| Compound | Case | Theory | Remark | Result |
|---|---|---|---|---|
| a-In-Ga-O (cation ratio In:Ga = 3:1) | In atom (bonded to 5 O; 2.62 Å from the defect) at interstitial H (charge -1; as a hydroxyl; nearest metals In at 2.6 Å, In at 2.6 Å, In at 2.6 Å, In at 2.8 Å and In at 3.1 Å) | LAK on r2SCAN geometries | such values missed their lab check, which had only other elements; a learned potential made the glass; it may ionize in a larger cell; metals trap two of the electrons, and in HSE06 such forms are almost never as stable as charge +1; includes a lasting rearrangement of the glass; the sign means little, as η is near 1 | ¹¹⁵In quadrupole coupling C_Q (eQV_zz/h) -102 MHz |
| the aqueous cleavage of the Si-O bond of Si(OH)F2-OSiH3 (a cluster model of SiO2) by F⁻ | 1 further explicit water, etchant at 1 mol/L, associative path | ωB97M-V/C-PCM//B3LYP-D4 | this method missed its lab check; with so few waters the separated reactants lie too high, so the etchant seems too reactive | Gibbs free energy of activation ΔG‡ at 25 °C for the greatest climb from the reactants or any previously reached minimum 79.4 kJ/mol; common logarithm of the transition-state theory (TST) rate per bond per second in 1 molar etchant at 25 °C -1.1 |